With r2SCAN, we obtain for Sc2Pd2Si3 [Cmcm] a colour CIELAB (L*) of 76, a colour CIELAB (a*) of 0.00, a colour CIELAB (b*) of 3 and a colour CIELAB (C*) of 3.